RPBE//rev-vdW-DF2 run on surface-bound MoO2(NH)Br2 on (001)-oriented, Mo/N-terminated beta-phase Mo2N (remark: the same calculation in rev-vdW-DF2 missed its lab check; some starts fell apart, so it may be short-lived) finished: formation energy referenced to solid Mo and gas-phase HBr, NH3, H2O and H2 = -3.73 eV
optB88-vdW//rev-vdW-DF2 run on SiCl2SiCl3 adsorbed on Sc/Si-terminated ScSi(010) (axes c < a < b) (remark: the same calculation in rev-vdW-DF2 missed its lab check; a bond is so stretched that an adsorbate may be little more than its pieces) finished: formation energy relative to HCl(g), SiH4(g) and H2(g) = -7.37 eV
r2SCAN run on H_i point defect near the interface of a-HfO2 on a-InGa3Zn2O8, 3.8 Å into the amorphous HfO2 from interface 2, bonded to 1 O at charge +1, bonded to 3 Hf at charge -1, Fermi level at the VBM of amorphous InGa3Zn2O8, against H2 molecules (remark: one site in one model; not checked against measurements) finished: ΔEf, charge state +1 = -2.21 eV, ΔEf, charge state 0 = 2.19 eV
RPBE//rev-vdW-DF2 run on SiF2N(CH3)2 adsorbed on Si-terminated tetragonal MoSi2(112) (remark: the same calculation in rev-vdW-DF2 missed its lab check) finished: formation energy referenced to gas-phase CH4, NH3, SiH4, HF and H2 = -0.86 eV
r2SCAN+rVV10//rev-vdW-DF2 run on BOC(CH3)(CHC(CH3)(O)) adsorbed on Cu(111) (remark: the same calculation in rev-vdW-DF2 missed its lab check) finished: energy of formation from BH3(g), H2O(g), CH4(g) and H2(g) = 4.59 eV
optB88-vdW//rev-vdW-DF2 run on CCHCHCHC(C)CHC on Ru(0001) (remark: the same calculation in rev-vdW-DF2 missed its lab check) finished: formation energy (reference species: CH4(g), H2(g)) = 7.54 eV
optB88-vdW//rev-vdW-DF2 run on CHCHCHCHCH on Ni(111) (remark: the same calculation in rev-vdW-DF2 missed its lab check) finished: formation energy (reference species: CH4(g), H2(g)) = 4.86 eV
r2SCAN+rVV10//rev-vdW-DF2 run on atomic H adsorbed on Si-terminated Mo5Si3(110) (remark: the same calculation in rev-vdW-DF2 missed its lab check) finished: E_form (ref. H2(g)) = -0.61 eV
RPBE//rev-vdW-DF2 run on PH adsorbed on Al/Ir-terminated IrAl(110) (remark: the same calculation in rev-vdW-DF2 missed its lab check) finished: formation energy (reference species: PH3(g), H2(g)) = -1.05 eV
r2SCAN run on fluorine substituting for oxygen in amorphous InGaZnO4 generated with a cooling rate of 3 K/ps, at an O site originally bonded to Zn at 1.96 Å, Ga at 2.02 Å, In at 2.19 Å, In at 2.26 Å, Fermi level at the conduction band minimum, against ½F2 and ½O2 (remark: a learned potential made the glass; not checked against measurements; one site in one model; in a larger cell the conduction band may take its electrons) finished: ΔEf (charge -1) = 0.60 eV
rev-vdW-DF2 run on CH3C(CH)O surface species on a NiSi2(111) slab with silicon termination (remark: this method missed its lab check) finished: formation energy relative to CH4(g), H2O(g) and H2(g) = 2.33 eV
r2SCAN+rVV10//rev-vdW-DF2 run on CCHCHCCHC adsorbed on the Rh(111) surface precovered with 3.0 × 10^14 I atoms/cm², 1.01 nm² cell (remark: the same calculation in rev-vdW-DF2 missed its lab check on clean surfaces; the slab's lower magnetic state isn't used) finished: formation energy (reference species: CH4(g), H2(g)) = 7.34 eV, shift in adsorption energy vs. the clean surface (positive if weaker) = 0.63 eV
HSE06 run on interstitial C atom close to the interface between SiO2 and 4H-SiC(1-100), 1.1 Å into the amorphous SiO2 from interface 1, bonded to 1 C + 1 O at charge +2, bonded to 1 O + 2 Si at charge -2, Fermi level at the VBM of 4H-SiC, against graphite (remark: one site in one model; not checked against measurements) finished: ΔEf, charge state +1 = 2.50 eV, ΔEf, charge state 0 = 3.94 eV
r2SCAN+rVV10//rev-vdW-DF2 run on SiClN(CH3)2 adsorbed on Si-terminated CoSi2(111) (remark: the same calculation in rev-vdW-DF2 missed its lab check) finished: formation energy referenced to gas-phase CH4, NH3, SiH4, HCl and H2 = -0.62 eV
DD-PBE0 run on chlorine interstitial (Cl_i) in a-In-Ga-Zn-O with In:Ga:Zn = 4:1:1, mean over sites, Fermi level at the conduction band minimum, against ½Cl2 (remark: a learned potential made the glass; not checked against measurements) finished: ΔEf (charge -1) = -0.75 eV
HSE06 run on N_O in amorphous In-Ga-Zn-O (In:Ga:Zn = 5:1:6), at an O site originally bonded to Ga at 1.83 Å, Zn at 1.90 Å, In at 2.20 Å, Fermi level at the conduction band minimum, against ½N2 and ½O2 (remark: a learned potential made the glass; not checked against measurements, and a related check on crystals missed; a single hole may be bound too weakly; one site in one model) finished: ΔEf (charge 0) = 4.35 eV